First-principles data

crystal & space group & system & functional & result \\
\hline
BeGaAlTe4 & I-4 & - & DFT (PBEsol) & calculated minimum direct band gap 1.387 eV \\
W6Ge2P & P-62m & - & hybrid DFT (HSE06) & DOS within ~0.2 eV of E_F 0.577 states/eV per atom \\
NbHfCN & I-4m2 & - & MACE-MPA-0 (machine-learned potential) & B_0 294 GPa \\
AlCu & P6/mmm & +2.4% uniaxial strain along [1-100], other dimensions held & DFT-LDA & DOS within ~0.2 eV of E_F 0.299 states/eV per atom; uniaxial stress (+ tensile, − compressive) 5.269 GPa \\